Calculated properties

PBE run on ferric arsenate in No. 152 finished: density = 3.36 g/cm³, energy above competing phases = -47 meV/atom, cohesive energy = 4.60 eV/atom [observed: FeAsO4 (monoclinic, P21/c): density = 4.32 g/cm³ (single crystal, specific gravity)]
r2SCAN+rVV10 run on HgAl2Te4 in C2/m finished: density = 5.65 g/cm³, energy above competing phases = 48 meV/atom, cohesive energy = 3.01 eV/atom [observed: HgAl2Te4 (phase not stated): density = 5.81 g/cm³ (structure assignment uncertain)]